DFT results

formula  system  method  remark  average atoms-in-molecules (AIM) charge per cation in cation layer 1 [e]  average atoms-in-molecules (AIM) charge per cation in cation layer 2 [e]  average atoms-in-molecules (AIM) charge per cation in cation layer 3 [e]  average atoms-in-molecules (AIM) charge per cation in cation layer 4 [e]  average atoms-in-molecules (AIM) charge per cation in cation layer 5 [e]  average atoms-in-molecules (AIM) charge per cation in cation layer 6 [e]
shorted Hf₀.₅Zr₀.₅O₂-based FeCAP (Pca21 phase, (111) orientation) with Pt(111) electrodes  6 cation planes thick, ordered alloy, fcc Pt strained to fit the film, abrupt single-domain model, polarization counted from cubic fluorite, polarized from bottom to top, with one O vacancy just under cation plane 6 from the bottom (by its place in the cubic fluorite), on a site that is fourfold in the bulk, one per 45 Å², neutral cell, planes counted from the interface that the polarization points away from  r²SCAN+rVV10  not checked against measurements; an electrode reconstructed  2.62  2.67  2.67  2.67  2.66  2.49
zero-bias junction of FE Hf₀.₅Zr₀.₅O₂(001) (Pca2_1) with Ti-terminated TiC(111) on both sides  8 cation planes thick, ordered alloy, rock-salt TiC strained to fit the film, abrupt single-domain model, polarization counted from cubic fluorite, polarized from bottom to top, with one O moved from the film's outermost layer into the electrode at the bottom interface, one per 79 Å², neutral cell, planes counted from the interface that the polarization points away from  r²SCAN+rVV10  not checked against measurements; an electrode reconstructed; the defect may be spread over several sites; the film became distorted at an interface  2.24  2.67  2.67  2.67  2.67  2.64
Pd/o-Hf₀.₅Zr₀.₅O₂/Pd stack in short circuit ((001)-oriented Pca2_1 film, (110)-oriented metal)  8 cation planes thick, ordered alloy, fcc Pd strained to fit the film, abrupt single-domain model, polarization counted from cubic fluorite, polarized from bottom to top, with one O moved from the film's outermost layer into the electrode at the top interface, one per 79 Å², neutral cell, planes counted from the interface that the polarization points away from  r²SCAN+rVV10  not checked against measurements; an electrode reconstructed; the defect may be spread over several sites  2.61  2.67  2.67  2.67  2.67  2.67
Mo/o-Hf₀.₅Zr₀.₅O₂/Mo stack in short circuit ((001)-oriented Pca2_1 film, (110)-oriented metal)  8 cation planes thick, ordered alloy, bcc Mo strained to fit the film, abrupt single-domain model, polarization counted from cubic fluorite, with Mg in place of all the outermost cations and 1 O removed for each outermost cation at its top interface, polarized toward the top interface, planes counted from the interface that the polarization points away from  r²SCAN+rVV10  not checked against measurements; the film became distorted at an interface  2.46  2.67  2.67  2.67  2.67  2.67
wurtzite AlN(0001) thin-film capacitor with its top and bottom Al(111) electrodes shorted together  8 cation planes thick, fcc Al strained to fit the film, abrupt single-domain model, polarized from bottom to top, with one N vacancy in the layer of cation plane 3 from the bottom, one per 58 Å², neutral cell, planes counted from the interface that the polarization points away from  r²SCAN+rVV10  not checked against measurements; an electrode reconstructed  2.40  2.40  2.17  2.40  2.40  2.40
a shorted capacitor of wurtzite Al0.86Sc0.14N (0001) between N-ended VN(111) electrodes  8 cation planes thick, ordered alloy with zigzag chains of the rarer cation, rock-salt VN strained to fit the film, abrupt single-domain model, planes counted from the interface that the polarization points away from  r²SCAN+rVV10  not checked against measurements; an electrode reconstructed  2.32  2.33  2.33  2.33  2.33  2.33
zero-bias junction of FE Hf₀.₅Zr₀.₅O₂(001) (Pca2_1) with Ti-terminated TiB₂(0001) on both sides  8 cation planes thick, ordered alloy, AlB2-type TiB2 strained to fit the film, abrupt single-domain model, polarization counted from cubic fluorite, polarized from bottom to top, with one O moved from the film's outermost layer into the electrode at the bottom interface, one per 79 Å², neutral cell, planes counted from the interface that the polarization points away from  r²SCAN+rVV10  not checked against measurements  2.12  2.67  2.67  2.67  2.67  2.65
Mo/o-HfO₂/Mo stack in short circuit ((001)-oriented Pca2_1 film, (110)-oriented metal)  8 cation planes thick, bcc Mo strained to fit the film, abrupt single-domain model, polarization counted from cubic fluorite, with 1/2 O removed for each outermost cation at its top interface, polarized toward the top interface, planes counted from the interface that the polarization points away from  r²SCAN+rVV10  not checked against measurements  2.43  2.66  2.66  2.66  2.66  2.65